Simulation summary

| Compound | Symmetry | Case | Method | Remark | Result |
|---|---|---|---|---|---|
| HfTaGe | #129 | (001) slab, 7.4 Å thick layer | PBEsol | - | surface energy 2.30 J/m² |
| Sr2Zr3O8 | C2/m | - | HSE06 | - | lattice constant a 11.85 Å; lattice constant b 6.561 Å; lattice constant c 5.481 Å |
| YNbN2 | P63/mmc | - | AM05 | - | density of states within about 0.4 eV of the Fermi level 0.031 states/eV per atom |
| IrPd$_{3}$As$_{8}$ | #148 | - | r2SCAN+rVV10+SOC | - | density of states within about 0.4 eV of the Fermi level 0.313 states/eV per atom |
| MgScZr$_{2}$ | #25 | Mg$_{\mathrm{Sc}}^{0}$, simulation box of 32 atoms | HSE06 | - | density of states within about 0.4 eV of the Fermi level 0.762 states/eV per atom |
| scheelite-type LuVO4 | I41/a | C substituting for O, 1 in 16 | EV93 | doubtful: differences from other cells or methods may come from unequal k-meshes, smearings or other settings | largest spin moment on one atom 0.666 μB |
| Pd$_{2}$Al | #62 | (001) slab, 3.9 Å thick layer | MEAM (force field) | - | surface energy 1.61 J/m² |
| RbAuS$_{2}$O$_{8}$ | #2 | H$_{\mathrm{i}}^{0}$, simulation box of 36 atoms | HSE06 | - | calculated widest gap near the Fermi level 2.450 eV; calculated gap between filled and empty levels 2.260 eV; net spin moment of the cell 1 μB; largest spin moment on one atom 0.563 μB |